At the DFT (LDA) level, wurtzite Al0.83Sc0.17N with In on 2.08% of the cation sites (stress-free, one quasi-random Al39Sc8InN48 cell, lowest unconstrained path found for polarization reversal in 48 formula units) (remark: not checked against measurements) shows a polarization switching barrier of 80.2 meV per formula unit. At the DFT-r2SCAN level, Ca-doped polar orthorhombic HfO2 (Pca2₁) with Ca on 3.12% of cation sites and charge-compensating vacancies on 1.56% of O sites ((111) layer under equibiaxial strain of +1%, one Hf31CaO63 special quasi-random cell, domain-wall-free switching with interchange of spacer and polar sublayers) (remark: not checked against measurements; another path to the same state is lower) shows a polarization switching barrier of 59.6 meV per formula unit. According to r2SCAN+rVV10, the polar Pca2₁ phase of HfO2 with 25 cat.% Ce (cell relaxed to zero stress, single Hf24Ce8O64 SQS, all units switched together via the tetragonal structure) (remark: not checked against measurements; the tetragonal structure is distorted) has a polarization switching barrier of 26.1 meV per formula unit, an energy of the switched state relative to the initial state, with the dopant sites unchanged of -3.7 meV per formula unit and a ½ΔP on switching, c-axis component of 41.4 μC/cm². At the DFT (LDA) level, GaN (wurtzite), Y content 16.7% of cation sites (biaxially strained (0%) (0001) film, single Ga40Y8N48 SQS, coherent polarization reversal through the layered hexagonal phase) (remark: not checked against measurements) shows a polarization switching barrier of 442.2 meV per formula unit and an energy of the switched state relative to the initial state, with the dopant sites unchanged of 2.8 meV per formula unit. According to HSE06 on r2SCAN+rVV10 geometries, Al0.75Sc0.25N (wurtzite), Ga content 16.7% of cation sites (zero stress, one Al28Sc12Ga8N48 SQS supercell, coherent switching path through the planar layered-hexagonal structure) (remark: not checked against measurements) has a polarization switching barrier of 166.2 meV per formula unit. According to DFT (LDA), wurtzite Al0.67Sc0.33N with La on 16.7% of the cation sites ((0001) film at -1% biaxial strain, one quasi-random Al24Sc16La8N48 cell, lowest unconstrained path found for polarization reversal in 48 formula units) (remark: not checked against measurements) has a polarization switching barrier of 35.3 meV per formula unit. According to r2SCAN+rVV10, Ta,N-codoped polar orthorhombic HfO2 (Pca2₁) with Ta on 6.25% of cation sites and N on 3.12% of anion sites (zero stress, single Hf30Ta2O62N2 SQS, lowest-energy unconstrained switching path found, 32 f.u. reversed) (remark: not checked against measurements) has a polarization switching barrier of 62.0 meV per formula unit. At the DFT-PBEsol level, Al-doped polar orthorhombic HfO2 (Pca2₁) with Al on 6.25% of cation sites and charge-compensating vacancies on 1.56% of O sites ((111) layer under equibiaxial strain of 0%, one Hf30Al2O63 special quasi-random cell, domain-wall-free switching with interchange of spacer and polar sublayers) (remark: not checked against measurements; another path to the same state is lower) shows a polarization switching barrier of 59.4 meV per formula unit. At the DFT (LDA) level, polar orthorhombic (Pca21) ZrO2 with Y on 6.25% of the cation sites and Nb on 6.25% of the cation sites ((001) film at 0% biaxial strain, one quasi-random Zr28Y2Nb2O64 cell, uniform polarization reversal with the polar and spacer layers swapping roles) (remark: not checked against measurements) shows a polarization switching barrier of 32.6 meV per formula unit, an energy of the switched state relative to the initial state, with the dopant sites unchanged of -1.4 meV per formula unit and a ½ΔP on switching, c-axis component of 56.1 μC/cm². According to r2SCAN+rVV10, the polar Pca2₁ phase of Hf0.5Zr0.5O2 with 6.25 cat.% Ce (film orientation (111), biaxial strain 0%, one Hf15Zr15Ce2O64 SQS, switching path: uniform, via Pbcm, oxygen through the cation planes) (remark: not checked against measurements) has a polarization switching barrier of 149.4 meV per formula unit, an energy of the switched state relative to the initial state, with the dopant sites unchanged of 0.0 meV per formula unit, a ½ΔP on switching, c-axis component of 68.5 μC/cm² and an OOP spontaneous polarization of 39.9 μC/cm². According to HSE06 on r2SCAN+rVV10 geometries, calcium- and silicon-codoped wurtzite AlN, with 16.7% and 16.7% of cation sites occupied, respectively (zero stress, one Al32Ca8Si8N48 SQS supercell, coherent switching path through the planar layered-hexagonal structure) (remark: not checked against measurements) has a polarization switching barrier of 318.8 meV per formula unit. According to HSE06 on r2SCAN+rVV10 geometries, magnesium- and tin-codoped wurtzite AlN, with 12.5% and 12.5% of cation sites occupied, respectively (zero stress, one Al36Mg6Sn6N48 SQS supercell, coherent switching path through the planar layered-hexagonal structure) (remark: not checked against measurements) has a polarization switching barrier of 216.0 meV per formula unit.